Calculated properties

| Crystal | Symmetry | Case | Functional | Remark | Result |
|---|---|---|---|---|---|
| (010) KRuPb2O6 surface | P2_1/c | slab thickness = 9.4 Å | r2SCAN meta-GGA | - | electronic DOS in a window of about ±0.2 eV centered on the Fermi energy 0.098 states/eV per atom; largest on-site spin moment 1.400 μB |
| (10-10) VCu2 surface | P6/mmm | slab thickness = 14.3 Å | r2SCAN+rVV10 | - | electronic DOS in a window of about ±0.2 eV centered on the Fermi energy 0.766 states/eV per atom |
| (010) Hf2ZrCoCu2Al3 surface | Amm2 | slab thickness = 5.6 Å | DFT (PBEsol) | - | electronic DOS in a window of about ±0.2 eV centered on the Fermi energy 0.851 states/eV per atom |
| (110) Ni8P surface | I4/mmm | slab thickness = 10.3 Å | DFT (PBEsol) | - | electronic DOS in a window of about ±0.2 eV centered on the Fermi energy 1.382 states/eV per atom; spin polarization near the Fermi level -45.51 %; largest on-site spin moment 0.390 μB |
| (110) IrRhIn2 surface | Fm-3m | slab thickness = 6.8 Å | DFT (PBEsol) | doubtful | electronic DOS in a window of about ±0.2 eV centered on the Fermi energy 0.597 states/eV per atom |
| Zr2TiIr2In3 | Amm2 | (010) surface, 12.9 Å film | HISS | - | electronic DOS in a window of about ±0.2 eV centered on the Fermi energy 0.482 states/eV per atom |
| (10-10) Ti2Al surface | P6_3/mmc | slab thickness = 3.9 Å | HSE06 hybrid DFT | - | electronic DOS in a window of about ±0.2 eV centered on the Fermi energy 1.281 states/eV per atom |
| TaNi3 | - | (0001) film, about 13 Å thick, with Cu for the outermost Ni | r2SCAN meta-GGA | - | electronic DOS in a window of about ±0.2 eV centered on the Fermi energy 0.944 states/eV per atom |
| CaNbRh2 | - | (110) thin film, with a thickness of about 9 Å, orientation given in the ordered crystal's own axes | r2SCAN meta-GGA | - | electronic DOS in a window of about ±0.2 eV centered on the Fermi energy 0.738 states/eV per atom |
| Ca3Al2Si2 | Immm | (010) surface, 8.9 Å film | r2SCAN+rVV10 | doubtful | electronic DOS in a window of about ±0.2 eV centered on the Fermi energy 0.497 states/eV per atom |
| (11-20) Hf4C2AsTe surface | P-6m2 | slab thickness = 3.4 Å | r2SCAN meta-GGA | - | electronic DOS in a window of about ±0.2 eV centered on the Fermi energy 0.537 states/eV per atom |
| (10-11) CaMg6Zn6 surface | P6/mmm | slab thickness = 12.6 Å | r2SCAN meta-GGA | doubtful | electronic DOS in a window of about ±0.2 eV centered on the Fermi energy 0.326 states/eV per atom |